Simulation summary

r2SCAN predicts that Sn<sub>2</sub>AlY<sub>5</sub> (I4/mcm, no. 140) has a principal EFG component V<sub>zz</sub> at the Al site of -0.05 ×10²¹ V/m², a (V<sub>xx</sub> − V<sub>yy</sub>)/V<sub>zz</sub> at the Al site of 0.00, an Al quadrupolar coupling constant C<sub>Q</sub> (absolute value) of 0.171 MHz and an Al NQR frequency ν<sub>NQR</sub> (highest line) of 0.051 MHz.
r2SCAN gives AuMgSc<sub>2</sub> (P4/mmm, no. 123) a principal EFG component V<sub>zz</sub> at the Au site of -14.5 ×10²¹ V/m², a (V<sub>xx</sub> − V<sub>yy</sub>)/V<sub>zz</sub> at the Au site of 0.00, an Au quadrupolar coupling constant C<sub>Q</sub> (absolute value) of 191 MHz and an Au NQR frequency ν<sub>NQR</sub> (highest line) of 95.6 MHz.
r2SCAN gives Au<sub>2</sub>AgPt (Cm, no. 8) a principal EFG component V<sub>zz</sub> at the Pt site of -5.09 ×10²¹ V/m² and a (V<sub>xx</sub> − V<sub>yy</sub>)/V<sub>zz</sub> at the Pt site of 0.32.
r2SCAN gives La2Au2Zn15 (R-3m) a principal EFG component V<sub>zz</sub> at the Au site of 2.37 ×10²¹ V/m² and a (V<sub>xx</sub> − V<sub>yy</sub>)/V<sub>zz</sub> at the Au site of 0.00.
r2SCAN gives SrNiIrB2 (I-4m2) a principal EFG component V<sub>zz</sub> at the Ir site of 19.2 ×10²¹ V/m², a (V<sub>xx</sub> − V<sub>yy</sub>)/V<sub>zz</sub> at the Ir site of 0.00, an Ir quadrupolar coupling constant C<sub>Q</sub> (absolute value) of 380 MHz and an Ir NQR frequency ν<sub>NQR</sub> (highest line) of 190 MHz.
r2SCAN gives GaAuV<sub>6</sub> (C2/m, no. 12) a principal EFG component V<sub>zz</sub> at the Au site of 13.2 ×10²¹ V/m², a (V<sub>xx</sub> − V<sub>yy</sub>)/V<sub>zz</sub> at the Au site of 0.04, an Au quadrupolar coupling constant C<sub>Q</sub> (absolute value) of 174 MHz and an Au NQR frequency ν<sub>NQR</sub> (highest line) of 87.2 MHz.
r2SCAN predicts that In<sub>2</sub>PtNi<sub>3</sub>Y<sub>2</sub> (P3m1, no. 156) has a principal EFG component V<sub>zz</sub> at the Pt site of -9.60 ×10²¹ V/m² and a (V<sub>xx</sub> − V<sub>yy</sub>)/V<sub>zz</sub> at the Pt site of 0.00.
r2SCAN gives Sn<sub>2</sub>PtZr<sub>6</sub> (P-62m, no. 189) a principal EFG component V<sub>zz</sub> at the Pt site of 43.5 ×10²¹ V/m² and a (V<sub>xx</sub> − V<sub>yy</sub>)/V<sub>zz</sub> at the Pt site of 0.00.